Simulation summary

- reaction Ru(C6H6)(tmm)(g) + 8 N2O(g) → Ru(s) + C6H6(g) + 4 CO2(g) + 3 H2(g) + 8 N2(g), tmm: trimethylenemethane: rev-vdW-DF2 (remark: this method missed its lab check, putting depositions too far uphill) ΔE_elec of reaction -19.57 eV, ΔrG at 200 °C, pi = 1 bar for every gas -25.07 eV, ΔrG at 300 °C, pi = 1 bar for every gas -26.04 eV, ΔrG at 400 °C, pi = 1 bar for every gas -27.02 eV
- the reaction 5/6 NbSi2(s) + Nb(CH3)3Cl2(g) → 11/6 NbC(s) + 7/6 SiC(s) + 1/2 SiCl4(g) + 9/2 H2(g): rev-vdW-DF2 (remark: this method missed its lab check, putting depositions too far uphill) ΔE_elec of reaction -1.34 eV, ΔrG at 200 °C, pi = 1 bar for every gas -3.97 eV, ΔrG at 300 °C, pi = 1 bar for every gas -4.34 eV, ΔrG at 400 °C, pi = 1 bar for every gas -4.73 eV
- reaction of gaseous NbBr5 with 13/2 SiH3Cl(g) to give solid NbSi2, 5/4 SiBr4(g), 13/4 SiH2Cl2(g) and 13/2 H2(g): r2SCAN+rVV10//rev-vdW-DF2 (remark: this method missed its lab check, putting depositions too far uphill) ΔE_elec of reaction -2.33 eV, ΔrG at 200 °C, pi = 1 bar for every gas -3.98 eV, ΔrG at 300 °C, pi = 1 bar for every gas -4.29 eV, ΔrG at 400 °C, pi = 1 bar for every gas -4.60 eV
- reaction 2 AlH3(N(CH3)3)(g) + MoO2F2(g) → Mo(s) + 2 AlF(g) + 4/3 N(CH3)3(g) + 2 CO(g) + 6 H2(g) + 1/3 N2(g): RPBE//rev-vdW-DF2 (remark: this method missed its lab check, putting depositions too far uphill) ΔE_elec of reaction 4.28 eV, ΔrG at 200 °C, pi = 1 bar for every gas -2.11 eV, ΔrG at 300 °C, pi = 1 bar for every gas -3.25 eV, ΔrG at 400 °C, pi = 1 bar for every gas -4.40 eV
- reaction Ni(EtCp)2(g) + 2/3 Si3H8(g) → NiSi2(s) + 2 cyclo[C(CCH2)CHCHCHCH](g) + 17/3 H2(g): RPBE//rev-vdW-DF2 (remark: this method missed its lab check, putting depositions too far uphill) ΔE_elec of reaction 3.58 eV, ΔrG at 200 °C, pi = 1 bar for every gas -0.82 eV, ΔrG at 300 °C, pi = 1 bar for every gas -1.55 eV, ΔrG at 400 °C, pi = 1 bar for every gas -2.29 eV
- reaction 3 Ir(acac)3(g) + 5 SiH3N(CH3)2(g) → Ir3Si5(s) + 9 CH3CHCH2(g) + 9 CH2CO(g) + 1/4 C2H4(g) + 9/2 CO2(g) + 5 HCN(g) + 15 H2(g), acac: acetylacetonate: RPBE//rev-vdW-DF2 (remark: this method missed its lab check, putting depositions too far uphill) ΔE_elec of reaction 12.46 eV, ΔrG at 200 °C, pi = 1 bar for every gas -16.37 eV, ΔrG at 300 °C, pi = 1 bar for every gas -21.54 eV, ΔrG at 400 °C, pi = 1 bar for every gas -26.70 eV
- reaction Ir(acac)(CO)2(g) + 10 H2O(g) → Ir(s) + 7 CO2(g) + 27/2 H2(g), acac: acetylacetonate: optB88-vdW//rev-vdW-DF2 (remark: this method missed its lab check, putting depositions too far uphill) ΔE_elec of reaction 3.79 eV, ΔrG at 200 °C, pi = 1 bar for every gas -3.50 eV, ΔrG at 300 °C, pi = 1 bar for every gas -4.50 eV, ΔrG at 400 °C, pi = 1 bar for every gas -5.55 eV
- reaction RhCp(CO)2(g) + 5/2 N2H4(g) → Rh(s) + 5 HCN(g) + 2 CO(g) + 5 H2(g): rev-vdW-DF2 (remark: this method missed its lab check, putting depositions too far uphill) ΔE_elec of reaction 6.66 eV, ΔrG at 200 °C, pi = 1 bar for every gas -0.56 eV, ΔrG at 300 °C, pi = 1 bar for every gas -1.75 eV, ΔrG at 400 °C, pi = 1 bar for every gas -2.95 eV
- reaction 1.321 TaSi2(s) + TaCl5(g) → 0.4643 Ta5Si3(s) + 5/4 SiCl4(g): RPBE//rev-vdW-DF2 (remark: this method missed its lab check, putting depositions too far uphill) ΔE_elec of reaction -0.15 eV, ΔrG at 200 °C, pi = 1 bar for every gas -0.22 eV, ΔrG at 300 °C, pi = 1 bar for every gas -0.24 eV, ΔrG at 400 °C, pi = 1 bar for every gas -0.25 eV
- reaction Cu(P(CH3)3)(acac)(g) + 3 AlH3(N(CH3)3)(g) → CuAl2(s) + AlH2(acac)(g) + 3 N(CH3)3(g) + P(CH3)3(g) + 7/2 H2(g), acac: acetylacetonate: r2SCAN+rVV10//rev-vdW-DF2 (remark: this method missed its lab check, putting depositions too far uphill) ΔE_elec of reaction -1.85 eV, ΔrG at 200 °C, pi = 1 bar for every gas -4.68 eV, ΔrG at 300 °C, pi = 1 bar for every gas -5.22 eV, ΔrG at 400 °C, pi = 1 bar for every gas -5.76 eV
- reaction MoH2Cp2(g) + 2 SiH2I2(g) → MoSi2(s) + CpH(g) + 5/2 C2H2(g) + 5/2 H2(g) + 4 I(g): r2SCAN+rVV10//rev-vdW-DF2 (remark: this method missed its lab check, putting depositions too far uphill) ΔE_elec of reaction 11.20 eV, ΔrG at 200 °C, pi = 1 bar for every gas 6.78 eV, ΔrG at 300 °C, pi = 1 bar for every gas 5.91 eV, ΔrG at 400 °C, pi = 1 bar for every gas 5.04 eV
- reaction TiF4(g) + 3 SiCl4(g) + 6 H2(g) → TiSi2(s) + SiF4(g) + 12 HCl(g): RPBE//rev-vdW-DF2 (remark: this method missed its lab check, putting depositions too far uphill) ΔE_elec of reaction 7.74 eV, ΔrG at 200 °C, pi = 1 bar for every gas 5.52 eV, ΔrG at 300 °C, pi = 1 bar for every gas 5.05 eV, ΔrG at 400 °C, pi = 1 bar for every gas 4.58 eV
- reaction Ru(CH2CHCH2)2(cod)(g) → Ru(s) + 17/2 C(s) + 11/2 CH4(g), cod: 1,5-cyclooctadiene: optB88-vdW//rev-vdW-DF2 (remark: this method missed its lab check, putting depositions too far uphill) ΔE_elec of reaction -6.31 eV, ΔrG at 200 °C, pi = 1 bar for every gas -9.70 eV, ΔrG at 300 °C, pi = 1 bar for every gas -10.33 eV, ΔrG at 400 °C, pi = 1 bar for every gas -10.94 eV
- reaction Co(acac)3(g) + 2 SiHCl3(g) + 13/2 H2(g) → CoSi2(s) + 2 CH2CO(g) + 5 C2H4(g) + CO(g) + 6 HCl(g) + 3 H2O(g), acac: acetylacetonate: rev-vdW-DF2 (remark: this method missed its lab check, putting depositions too far uphill) ΔE_elec of reaction 9.33 eV, ΔrG at 200 °C, pi = 1 bar for every gas 3.01 eV, ΔrG at 300 °C, pi = 1 bar for every gas 1.70 eV, ΔrG at 400 °C, pi = 1 bar for every gas 0.41 eV
- reaction [RuF5]2(g) + 11/2 SiH4(g) → Ru2Si3(s) + 5/2 SiF4(g) + 11 H2(g): rev-vdW-DF2 (remark: this method missed its lab check, putting depositions too far uphill) ΔE_elec of reaction -23.43 eV, ΔrG at 200 °C, pi = 1 bar for every gas -27.19 eV, ΔrG at 300 °C, pi = 1 bar for every gas -27.90 eV, ΔrG at 400 °C, pi = 1 bar for every gas -28.64 eV
- reaction TaCl5(g) + 4/3 (CH3)2NNH2(g) → TaN(s) + CH3NCH2(g) + 2/3 HCN(g) + 5 HCl(g): optB88-vdW//rev-vdW-DF2 (remark: this method missed its lab check, putting depositions too far uphill) ΔE_elec of reaction 3.03 eV, ΔrG at 200 °C, pi = 1 bar for every gas -0.43 eV, ΔrG at 300 °C, pi = 1 bar for every gas -1.02 eV, ΔrG at 400 °C, pi = 1 bar for every gas -1.61 eV
- reaction 9/2 Mo3Si(s) + Mo(CO)6(g) → 1/2 Mo5Si3(s) + 6 Mo2C(s) + 3 SiO2(s): r2SCAN+rVV10//rev-vdW-DF2 (remark: this method missed its lab check, putting depositions too far uphill) ΔE_elec of reaction -16.93 eV, ΔrG at 200 °C, pi = 1 bar for every gas -15.17 eV, ΔrG at 300 °C, pi = 1 bar for every gas -14.79 eV, ΔrG at 400 °C, pi = 1 bar for every gas -14.42 eV
- the reaction Sc(Me-amd)Cp2(g) + 23/4 [AlH(CH3)2]2(g) → Al3Sc(s) + 12/5 AlCp(g) + 61/10 Al(CH3)3(g) + 2 HCN(g) + 59/10 H2(g) + 47/10 CH4(g), Me-amd: N,N'-dimethylacetamidinate: rev-vdW-DF2 (remark: this method missed its lab check, putting depositions too far uphill) ΔE_elec of reaction 8.76 eV, ΔrG at 200 °C, pi = 1 bar for every gas -1.15 eV, ΔrG at 300 °C, pi = 1 bar for every gas -3.03 eV, ΔrG at 400 °C, pi = 1 bar for every gas -4.89 eV
- reaction PtF6(g) + 5/2 SiH2Cl2(g) → PtSi(s) + 3/2 SiF4(g) + 5 HCl(g): optB88-vdW//rev-vdW-DF2 (remark: this method missed its lab check, putting depositions too far uphill) ΔE_elec of reaction -13.54 eV, ΔrG at 200 °C, pi = 1 bar for every gas -15.22 eV, ΔrG at 300 °C, pi = 1 bar for every gas -15.56 eV, ΔrG at 400 °C, pi = 1 bar for every gas -15.90 eV
- reaction 8 Mo(s) + Zn(C2H5)2(g) → 4 Mo2C(s) + Zn(s) + 5 H2(g): r2SCAN+rVV10//rev-vdW-DF2 (remark: this method missed its lab check, putting depositions too far uphill) ΔE_elec of reaction -1.35 eV, ΔrG at 200 °C, pi = 1 bar for every gas -4.37 eV, ΔrG at 300 °C, pi = 1 bar for every gas -4.78 eV, ΔrG at 400 °C, pi = 1 bar for every gas -5.20 eV